Simulation summary

Calculations on tetrakis(dimethylamido)hafnium adsorbed on F-terminated amorphous HfO$_{2}$ (6.7 F nm⁻²) (lateral cell area: 1.19 nm²) with r2SCAN+rVV10 (remark: one patch of a glass that a learned potential made; the slab has a lower form) yield a d(Hf_ads–F_surf), shortest of 2.25 Å, a d(N_ads–Hf_surf), shortest of 2.38 Å, a maximum Hf-N bond elongation upon adsorption of 8 % and a net Bader charge of the adsorbed molecule of 0.20 e.
Calculations on the reaction [C6H5N]H* + MoO2(acac)2 → [C6H5N]MoO(OH)(acac)2* (MoO2(acac)2 = bis(acetylacetonato)dioxomolybdenum) at a full inhibitor layer of aniline (bound by aniline → C6H6N* + ½ H2; 4.5 per nm²) on pristine (100) surface of TiN (in-plane cell area 1.78 nm², pressure of the gas 10 Pa) with transition-state theory on optB88-vdW//r2SCAN+rVV10 (remark: not checked against measurements; from a constrained structure, not a true saddle; its electronic state is in doubt; with estimated vibrations) yield a common logarithm of the forward reaction rate coefficient (per second, from the adsorbed state) at 250 °C of -38.1.